the gas-phase silylation Zn(CH3)2 + Si2H6 → Zn(SiH3)(CH3) + SiH3CH3 by r²SCAN-D4//ωB97X-D3(BJ) (remark: not checked against measurements) => H(TS) − H(separated reactants) at 298 K on the singlet (S = 0) surface 130.8 kJ/mol
the gas-phase reaction As(OEt)3 + HF → AsF(OEt)2 + EtOH by PBE0-D3(BJ) (remark: not checked against measurements; the barrier from the reactants' complex may be much higher) => one-step barrier height in enthalpy at 298 K with respect to the free reactants 40.7 kJ/mol, activation entropy at 298 K and 1 bar for a single step, relative to separated reactants -158 J/(mol K)